Calculated properties

compound; case; theory; remark; E_VBM − E_VBM(wurtzite), aligned at the anions [eV]; ΔE_c relative to wurtzite (anion-aligned) [eV]
AlN with dual cation substitution by Be (8.33%) and Sn (8.33%) in the layered-hexagonal (h-BN-type) phase, layers held planar; stress-free, one quasi-random Al40Be4Sn4N48 cell; HSE06 on r2SCAN+rVV10 geometries; not checked against measurements; 1.11; 0.58